Computed values

compound & system & theory & remark & result \\
\hline
hydroxylated (111) surface of bixbyite-type In$_{2}$O$_{3}$ with a bridging OH coverage of 3.4 nm⁻² & surface In atom (bonded to 5 O; 1.5 Å below the adsorbate-free surface's top heavy atom) beside the adsorbed product of the step O-H* + GaEt3 → O-GaEt2* + C2H6, 0.56 nm⁻² coverage & HSE06 ΔSCF on r2SCAN+rVV10 geometries & its lab check passed, but had no case like this; the product may have lower forms & binding energy offset of the indium 3d5/2 photoemission peak from the substrate's own peak 0.55 eV \\
bare InP (110) substrate & surface In atom (bonded to 2 P, and to O of the adsorbate; 0.6 Å below the adsorbate-free surface's top heavy atom) beside reacted RuO4 (split into O3Ru (on In and P) and O (on In and P)), 0.68 nm⁻² coverage & r2SCAN ΔSCF on r2SCAN+rVV10 geometries & its lab check passed, but had no case like this; other products may be lower & binding energy offset of the indium 3d5/2 photoemission peak from the substrate's own peak 0.84 eV; initial-state In 3d5/2 chemical shift referenced to the substrate signal 0.52 eV; core-hole screening contribution to the In 3d5/2 BE shift relative to the substrate signal 0.32 eV \\